With r2SCAN, we obtain for Be-substituted polar orthorhombic HfO2 with Be on 3.12% of cation sites and 1.56% of the O sites vacant to compensate it (film orientation (111), biaxial strain 0%, one Hf31BeO63 SQS, switching path: uniform, polar ↔ spacer layer swap) (remark: the same calculation in r2SCAN+rVV10 missed its lab check; another path to the same state is lower; real films switch at far lower fields) an intrinsic coercive field for forward switching, from the steepest slope of the energy path of 14.0 MV/cm and a backward-switching intrinsic Ec, from the steepest gradient of the energy–polarization path of 14.1 MV/cm.
With r2SCAN on HSE06 geometries, we obtain for Fe_B in cubic boron nitride (charge 0, spin 5/2, about Td symmetry, nucleus: N with 4 B at 1.54 to 1.57 Å, 3.98 Å from the atom with the most spin, mean of 12 alike) (remark: in a test radical the isotropic part was over 25% off the all-electron value) an isotropic part of the nitrogen-14 hyperfine tensor of 0.98 MHz and a nitrogen-14 anisotropic hyperfine parameter (A∥ − a)/2 of 0.24 MHz.
With r2SCAN ΔSCF on r2SCAN+rVV10 geometries, we obtain for an F atom (in F5W; bonded to W; accepting an H bond from O; one of 4 alike) of the adsorbed product of the step O-H* + WF6 → O-WF5* + HF on hydroxylated hexagonal (wurtzite) ZnO(10-10) with terminal OH at 3.0, bridging OH at 3.0 and H2O at 3.0 per nm² (adsorption density 0.75 nm⁻²) (remark: its lab check passed, but had no case like this; the product may have lower forms; less sure, as electrons probably drifted into a level that the hole pulls down) a F 1s BE (vs. E_vac of the adsorbate-free surface, one-point calibration to experiment) of 690.71 eV.
With r2SCAN, we obtain for a dangling bond of O3≡Ge• type near the Ge(110)/GeO2 interface (2.0 Å into the amorphous GeO2 from interface 2, total charge 0, reaction: Ge• + H2 → Ge-H + H) (remark: one path at one site in one model; an end point may not be fully relaxed; the end is hardly a minimum; not checked against measurements) a reverse activation energy of 0.03 eV and a reaction energy (negative = exothermic) of 1.20 eV.
With harmonic transition-state theory on RPBE//rev-vdW-DF2, we obtain for MoF5* → MoF4* + F* on Mo(110) already carrying 10.7 × 10¹⁴ O adatoms/cm² (periodic surface cell of 1.12 square nanometres) (remark: the layer rearranges into a higher form than its reference, and a lower one may exist; an adsorbed state may be short-lived; it may split as it lands; the layer has a lower arrangement that the search missed; the barrier may be too high, as the path starts above the reactants' lowest state; may be too fast, as any rise to the separated fragments isn't counted) a log₁₀ of the forward rate constant kf (s⁻¹) at 200 °C of -0.5, a log₁₀ of the forward rate constant kf (s⁻¹) at 300 °C of 1.7 and a log₁₀ of the forward rate constant kf (s⁻¹) at 400 °C of 3.3.
Calculations on the band of the O-H stretch of hydrogen-bonded OH bonded to two Al and Hf (one mode per cell) at the reacting site after the step O-H* + O-Hf(OH)3* → (O)2Hf(OH)2* + H2O (earlier: HfCl4 binds at O-H and loses Cl as HCl, then H2O replaces the grafted group's Cl with OH, releasing HCl (three times)) on hydroxyl-terminated α-Al2O3(0001) (15.3 μ-OH/nm²) (slab model with a cell area of 1.4 nm²) with r2SCAN+rVV10 (remark: not checked against measurements; the product may have lower forms) yield an IR intensity per cell from the dynamic dipole normal to the surface of 1.1 km/mol.
With r2SCAN, we obtain for ZnTe (zinc telluride) (space group F-43m) (under (111)[-1-12] shear, all other stress components relaxed) a true stress in shear at 1.4% strain of 0.29 GPa, a true stress in shear at 3.5% strain of 0.73 GPa, a true stress in shear at 7% strain of 1.53 GPa, a true stress in shear at 10.5% strain of 2.38 GPa, a true stress in shear at 14% strain of 3.26 GPa and a true stress in shear at 17.5% strain of 4.14 GPa.
With HSEsol, we obtain for the C_O–Cu_i pair in alpha-quartz silica (lowest-energy configuration for each charge state) (remark: the spin is unsure; not checked against measurements) a charge-state transition level (1+/0) referenced to the VBM of 3.11 eV, a ∂(ε(+1/0) − E_VBM)/∂P of 56 meV/GPa and a d(EC − ET)/dp, +1/0 level of 48 meV/GPa.
Calculations on N(CH3)2 ligand loss from Al(N(CH3)2)Cl* to give AlCl* and N(CH3)2* on the Al-terminated (10-11) surface of Ni2Al3 with RPBE//rev-vdW-DF2 yield a barrier height from the adsorbed reactant to the transition state of 0.77 eV.
With PBEsol ΔSCF on r2SCAN+rVV10 geometries, we obtain for an F atom (in F4W; bonded to W, and to Zr of the surface; F-W 2.18 Å, F-surface Zr 2.10 Å) of the adsorbed product of the step WF5* → WF4* + F* (earlier: WF6 dissociates at its bond to F) on clean monoclinic ZrO2(-111) surface (adsorption density 0.75 nm⁻²) (remark: its lab check passed, but had no case like this; the product may have lower forms) a F 1s BE (vs. E_vac of the adsorbate-free surface, one-point calibration to experiment) of 689.77 eV.
With HSE06, we obtain for an N vacancy near the interface of Al2SiO5 on GaN(0001) (6.1 Å into the GaN from interface 2, the N face, (000-1), of GaN against Al2SiO5, at a site bonded to 4 Ga) (remark: one site in one model; not converged with the cell's size; an unsure charge correction; this method missed its lab check; includes rebonding) an offset ΔQ of the potential energy minima in the configuration coordinate diagram, +3/+1 of 12.4 amu^½ Å.
Calculations on the gas-phase insertion ScCp2Cl + SiCl2 → Sc(SiCl3)Cp2 with PBE0-D3(BJ)//ωB97X-D3(BJ) (remark: the same calculation in ωB97M-V missed its lab check on transition metals' reaction enthalpies; the bond is only partly broken in the product) yield a H(products) − H(reactants) at 298 K of -122.6 kJ mol⁻¹.